Simulation summary

AlVO4 (No. 216), Ge_Al, 12.5% Ge doping by r2SCAN+rVV10 => cell spin magnetic moment 1 μ_B, maximum atom-resolved spin moment 0.238 μ_B
Mg2HgSe3 (No. 9), Tl_Hg, 1-in-6 replacement by TM (remark: doubtful: the moment doesn't fit the electron count, so bands are partly filled on this k-mesh) => cell spin magnetic moment 0.750 μ_B, maximum atom-resolved spin moment 0.161 μ_B
MnPd9Au2 (No. 123), Ag_Au, 1-in-4 replacement by WC (remark: doubtful) => cell spin magnetic moment 9.992 μ_B
wolframite-type MgWO4 (No. 13), Hf_W, 1-in-8 replacement by r2SCAN+D3(BJ) => cell spin magnetic moment 2 μ_B, maximum atom-resolved spin moment 0.732 μ_B
ScAs3S6 (P21/m), Si substituting for As (site 3 of 3), 1 in 12 by r2SCAN+D3(BJ)-ATM => cell spin magnetic moment 1 μ_B, maximum atom-resolved spin moment 0.201 μ_B
ordered Hf0.5Zr0.5O2 (No. 109), neutral V_Hf, calculated in a cell of 48 atoms by DFT-LDA (remark: doubtful: the moment doesn't fit the electron count, so bands are partly filled on this k-mesh) => cell spin magnetic moment 3.072 μ_B, maximum atom-resolved spin moment 0.569 μ_B
Zn8S5Se2Te (P3m1), neutral Te-on-Zn antisite (site 5 of 8), 48-atom cell by GGA-PBEsol => cell spin magnetic moment 0.059 μ_B, maximum atom-resolved spin moment 0.015 μ_B
YAP (YAlO3), Co_Al, 1-in-8 replacement by r²SCAN (remark: doubtful: two programs disagree under PBEsol) => cell spin magnetic moment 4 μ_B, maximum atom-resolved spin moment 3.040 μ_B